Simulation summary

When the (11-20) surface of InHf2ZrS6 (P-31m) is calculated with DFT (r2SCAN), the molecular H2 adsorption energy (DFT, r2SCAN) is -0.13 eV.
We ran DFT (r2SCAN) on the (100) surface of ZnTiN2 (Pna21) and found that its molecular H2 adsorption energy (DFT, r2SCAN) is -0.38 eV.
We ran DFT (r2SCAN) on the (0001) Pd2Os5 surface (R-3m) and found that its molecular H2 adsorption energy (DFT, r2SCAN) is -0.14 eV.
When the (100) NbTaMgO6 surface (P-421m) is calculated with DFT (r2SCAN), the molecular H2 adsorption energy (DFT, r2SCAN) is -0.14 eV.
When the (001) surface of KW3Te3 (Pnma) is calculated with DFT (r2SCAN), the molecular H2 adsorption energy (DFT, r2SCAN) is -0.07 eV.
We ran DFT (r2SCAN) on the (01-12) 3R-InAgO2 surface and found that its molecular H2 adsorption energy (DFT, r2SCAN) is -0.09 eV.
When the (331) In3Au7Pd8 surface (Cmmm) is calculated with DFT (r2SCAN), the molecular H2 adsorption energy (DFT, r2SCAN) is -0.28 eV.
When the (210) NiZn4S5 surface (I-4) is calculated with DFT (r2SCAN), the molecular H2 adsorption energy (DFT, r2SCAN) is -0.07 eV.
We ran DFT (r2SCAN) on the (001) V5Cr2Al5O18 surface (P-1) and found that its molecular H2 adsorption energy (DFT, r2SCAN) is -0.34 eV.
When the (103) Ti2NiS4 surface (C2/m) is calculated with DFT (r2SCAN), the molecular H2 adsorption energy (DFT, r2SCAN) is -0.06 eV.
When the (3-1-24) surface of Ba2La12PdTe13 (R-3) is calculated with DFT (r2SCAN), the molecular H2 adsorption energy (DFT, r2SCAN) is -0.17 eV.
When the (01-14) La6GeTe5 surface (P-3m1) is calculated with DFT (r2SCAN), the molecular H2 adsorption energy (DFT, r2SCAN) is -0.14 eV.
We ran DFT (r2SCAN) on the (10-10) Ag3F2 surface (P63/mmc) and found that its molecular H2 adsorption energy (DFT, r2SCAN) is -0.12 eV.
We ran DFT (r2SCAN) on the (010) SnCu5NiGe surface (Pm) and found that its molecular H2 adsorption energy (DFT, r2SCAN) is -0.23 eV.
When the (111) Pd12Cu4S7 surface (I-43m) is calculated with DFT (r2SCAN), the molecular H2 adsorption energy (DFT, r2SCAN) is -0.55 eV.
When the (010) Ir2SiO6 surface (Cmmm) is calculated with DFT (r2SCAN), the molecular H2 adsorption energy (DFT, r2SCAN) is -0.11 eV.